{"formula": "MoMnAs", "sg": "P-43m", "case": "+0.75% axial strain in the [110] direction", "xc": "SG4", "mean atomic volume [Å^3/atom]": 15.1}
{"formula": "TmCuGe", "sg": "P6_3mc", "case": "+1.2% axial strain in the [11-20] direction", "xc": "PBEsol", "remark": "doubtful", "electronic density of states near the Fermi level (within about 0.2 eV) [states/eV per atom]": 2.834, "energy relative to the unstrained structure [meV per atom]": 1.172}
{"formula": "CrNi5P", "sg": "P4/mmm", "xc": "OFR2", "magnetic moment [Bohr magnetons per atom]": 0.44}
{"formula": "Cd4SnS4Te", "sg": "R3m", "xc": "MACE-MPA-0 (machine-learned potential)", "E_form [eV/atom]": -0.43}
{"formula": "MoNi4Pd2Zn", "sg": "P-4m2", "xc": "MACE-MPA-0 (machine-learned potential)", "E_form [eV/atom]": -0.13}
{"formula": "antimony oxybromide (SbOBr)", "sg": "P4/nmm", "xc": "vdW-DF2", "directionally averaged hole effective mass (harmonic mean) [mₑ]": 1.123}
{"formula": "Sr4Au3Sb", "sg": "I4/mmm", "xc": "r2SCAN", "electronic density of states near the Fermi level (within about 0.2 eV) [states/eV per atom]": 0.545}
{"formula": "In2Ga3As5", "sg": "Imm2", "case": "+3% biaxial strain in the (001) plane, other dimensions held", "xc": "PBEsol", "energy relative to the unstrained structure [meV per atom]": 17.66, "⟨σ∥⟩ (tension positive) [GPa]": 3.655}